DFT results

Calculations on tetradymite-type Sb2Te2Se [R-3m] with r2SCAN+rVV10 yield a calculated Kane energy EP of the lowest direct interband transition of 0.93 eV.

With r2SCAN+U, we obtain for AgFe2Mo3O12 [#2] a calculated Kane energy EP of the lowest direct interband transition of 0.00 eV, a calculated absorption onset relative to the band gap of 0.05 eV, a birefringence value (Δn) at λ = 589 nm of 0.164 and an index of refraction at 589 nm of 2.43.

With r2SCAN, we obtain for Y4O4S3 [#38] a calculated Kane energy EP of the lowest direct interband transition of 0.00 eV.

With r2SCAN, we obtain for AuInSe2 [I-42m] (gap: HSE06, wavelength: 248, thickness: 500) a calculated Kane energy EP of the lowest direct interband transition of 2.47 eV.

Calculations on α-Al2O3 [R-3c] with r2SCAN yield a calculated Kane energy EP of the lowest direct interband transition of 4.59 eV.

Calculations on dolomite-type BaTi(BO3)2 with r2SCAN yield a calculated Kane energy EP of the lowest direct interband transition of 0.00 eV.

Calculations on ZnMnFe4O8 [F-43m] with r2SCAN+U yield a calculated Kane energy EP of the lowest direct interband transition of 0.04 eV, a calculated absorption onset relative to the band gap of 0.47 eV, a birefringence value (Δn) at λ = 589 nm of 0.000 and an index of refraction at 589 nm of 2.79.

Calculations on Ca2Hf7O16 [R-3] (gap: HSE06, wavelength: 589, thickness: 500) with r2SCAN yield a calculated Kane energy EP of the lowest direct interband transition of 0.00 eV.